formula & symmetry & case & functional & remark & result \\
\hline
GaF3(01-12) with one added GaF3 unit & - & reaction Ga* + F* + HCOOH(g) → Ga(HCOO)* + HF(g) at the added Ga atom (originally bonded to 6 F), 2.01 nm² cell & RPBE//r2SCAN+rVV10 & not checked against measurements; a state may be metastable & reaction energy for uptake of the ligand -0.26 eV \\
amorphous In-Zn oxide (In:Zn = 1:2) & - & Zn atom (bonded to 4 O; 3.78 Å from the defect) at two interstitial H from a split H2 (charge 0; as one H on metal and a hydroxyl; the metals nearest to either H are Zn at 1.6 Å, Zn at 2.4 Å, Zn at 2.4 Å, Zn at 2.5 Å and In at 2.6 Å) & DFT-r2SCAN & such values missed their lab check; a learned potential made the glass & C_Q (e²qQ/h) of ⁶⁷Zn 36.6 MHz; η (EFG) 0.14 \\
tetragonal NbAl$_{3}$ & #139 & point defect $\mathrm{Zn_{Al}}$, lowest-energy inequivalent site & optB86b-vdW on r2SCAN geometries & not checked against measurements & dissolution energy of Zn with elemental bulk Zn and Al as reference states 0.34 eV \\
amorphous In-Ga oxide (In:Ga = 1:1) & - & O atom (bonded to 2 In and 1 Ga; 2.80 Å from the defect) at an O vacancy (charge +2; the missing O was bonded to 3 In; nearest metals In at 2.7 Å, In at 2.7 Å, Ga at 2.8 Å, In at 2.9 Å and In at 3.2 Å) & DFT-r2SCAN & not checked against measurements; a learned potential made the glass; without the cell's charged background, about 0.2 eV higher per unit of positive charge; with the core hole its sign may differ & initial-state oxygen 1s core-electron binding energy minus its mean value in the film without defects 0.07 eV; ΔE$_{B}$(O 1s, initial state) with respect to the same site in the defect-free cell 0.27 eV \\
β-Si3N4 & P63/m & Tc on Si's site, charge -2, spin 1/2, about C1 symmetry, nucleus: Tc with 5 N at 1.96 to 2.45 Å, part of the defect and with the most spin & DD-PBE0 on HSE06 geometries & transition-metal guests' couplings missed their lab check; the orbital term is left out, and may be large & isotropic ⁹⁹Tc hyperfine coupling a -249 MHz; ⁹⁹Tc dipolar hyperfine constant b (A∥ = a + 2b) -114 MHz \\
(110) surface of tungsten, initially bare, with 3.5 fluorine atoms added per square nanometer & - & recoil ejection of WF from the surface, WF kicked as a unit along the outward surface normal, shared ligands included, bound by 10 W-W and 1 F-W bonds, W 1.57 Å below the topmost atom, 0.85 nm² supercell, T = 0 K, one 11.69 eV recoil trajectory & r2SCAN molecular dynamics & - & restoring force on the WF group at t = 177.03 fs 1.07 eV/Å; restoring force on the WF group at t = 239.14 fs 0.46 eV/Å \\
polar orthorhombic (Pca21) HfO2 with La on 6.25% of the cation sites and compensating vacancies on 1.56% of the O sites & - & (111) film at +3% biaxial strain, one quasi-random Hf30La2O63 cell, lowest unconstrained path found for polarization reversal in 32 formula units & DFT-PBEsol & not checked against measurements; its saddle is one of uniform reversal & polarization switching barrier 31.1 meV per formula unit \\
vertically stacked bilayer of SnSSe over ZrS$_{2}$ (SnSSe ordered S-Sn-Se from below) at the midway point between AbC AcB and AbC BaC stacking & - & stacking notation starts at the bottom, capitals mark anions, common in-plane lattice imposed on the layers & optB86b-vdW & not checked against measurements & electrostatic potential offset between vacuum plateaus (top minus bottom) 340.6 mV \\